DFT results

When Ge1 Mn3 Nb2 (P6_3/mmc) is calculated with r2SCAN, the largest site-resolved magnetic moment is 2.90 Bohr magnetons, the magnetization is 0.00 T, the modulus of the electron spin polarization P(E_F) is 0.00 % and the ferromagnetic stabilization energy relative to the lowest competing magnetic order is -125 meV per magnetic atom.

We ran r2SCAN+U on CuNi2CrO6 (P21/m) and found that its largest site-resolved magnetic moment is 1.64 Bohr magnetons, its magnetization is 0.11 T, its modulus of the electron spin polarization P(E_F) is 100 % and its ferromagnetic stabilization energy relative to the lowest competing magnetic order is -37 meV per magnetic atom.

We ran r2SCAN+rVV10 on Al2NbVTe6 (P3m1) (remark: the magnetic order is undecided) and found that its largest site-resolved magnetic moment is 2.53 Bohr magnetons, its magnetization is 0.10 T and its ferromagnetic stabilization energy relative to the lowest competing magnetic order is 0.0 meV per magnetic atom.

We ran r2SCAN+rVV10 on BiSc2O5 (Immm) (remark: the magnetic order is undecided) and found that its largest site-resolved magnetic moment is 0.18 Bohr magnetons, its magnetization is 0.00 T, its modulus of the electron spin polarization P(E_F) is 0.00 % and its ferromagnetic stabilization energy relative to the lowest competing magnetic order is -3 meV per magnetic atom.